## Li3(N2H4)(BH4)3 (P21)
DFT (r2SCAN) results
average atomic basin volume of lithium from Bader analysis: 3.6 Å3
average atomic basin volume of boron from Bader analysis: 3.9 Å3
average atomic basin volume of nitrogen from Bader analysis: 14.9 Å3
average atomic basin volume of hydrogen from Bader analysis: 9.0 Å3

## KLaTeSe (R3m)
r2SCAN+rVV10 results
average atomic basin volume of potassium from Bader analysis: 22.3 Å3
average atomic basin volume of lanthanum from Bader analysis: 23.2 Å3
average atomic basin volume of tellurium from Bader analysis: 51.2 Å3
average atomic basin volume of selenium from Bader analysis: 43.1 Å3

## Ca4 Cl12 Na3 Rb1 (No. 204)
r2SCAN+rVV10 results
average atomic basin volume of rubidium from Bader analysis: 28.4 Å3
average atomic basin volume of sodium from Bader analysis: 10.7 Å3
average atomic basin volume of calcium from Bader analysis: 12.8 Å3
average atomic basin volume of chlorine from Bader analysis: 35.1 Å3

## F12 K2 Sc1 Zn3 (No. 166)
DFT (r2SCAN) results
average atomic basin volume of potassium from Bader analysis: 24.4 Å3
average atomic basin volume of zinc from Bader analysis: 7.8 Å3
average atomic basin volume of scandium from Bader analysis: 8.0 Å3
average atomic basin volume of fluorine from Bader analysis: 15.7 Å3